formula, case, theory, remark, result
bond scission in SiI4* giving SiI3* + I* on Si-terminated tetragonal MoSi2(112) after adsorption of an additional 7.3 Si atoms nm⁻², surface cell area 1.24 nm², rev-vdW-DF2, this method missed its lab check on clean surfaces' barriers; the surface itself rearranges; the layer rearranges into a lower form than its reference; the search may have missed a lower arrangement of the layer, reverse activation barrier from the separately adsorbed products 1.61 eV
gaseous CF3CF2CH3, "name: 1,1,1,2,2-pentafluoropropane", ωB97M-V//ωB97X-D3(BJ), -, F 2p share of the orbital emptied by vertical ionization 54 %; C 2p share of the orbital emptied by vertical ionization 36 %; root-mean-square radius of the orbital emptied by vertical ionization 1.7 Å